DFT results

| formula | case | method | remark | desorption energy [eV] |
|---|---|---|---|---|
| otherwise clean GaSb(110) | reaction Ga(CH3)2* → GaCH3* + CH3(g) (desorption of a radical) at a surface Sb atom, 1.58 nm² cell | r²SCAN+rVV10 | not checked against measurements; includes a rearrangement of the surface | 2.43 |
| otherwise bare GaSb(110) | reaction Cl* → Cl(g) (desorption of a radical) at a surface Ga atom, a neighbouring Sb bears nothing, 1.58 nm² cell | r²SCAN+rVV10 | not checked against measurements | 2.99 |
| H/InN(0001), with the reaction site excluded from the H coverage | reaction Cl* → Cl(g) (desorption of a radical) at a surface In atom, H on three top atoms in four, a neighbouring In bears H, 1.30 nm² cell | RPBE//r²SCAN+rVV10 | not checked against measurements | 3.27 |
| otherwise clean InAs(001)-β2(2×4) surface | reaction CH3* → CH3(g) (desorption of a radical) at a surface In atom at the trench's edge, a neighbouring As bears nothing, 2.96 nm² cell | r²SCAN+rVV10 | not checked against measurements | 1.26 |
| otherwise H-terminated diamond (111) surface | reaction SiH3* → SiH3(g) (desorption of a radical) at a surface C atom, a neighbouring C bears H, 0.88 nm² cell | HSE06-D3(BJ)//r²SCAN+rVV10 | not checked against measurements | 3.29 |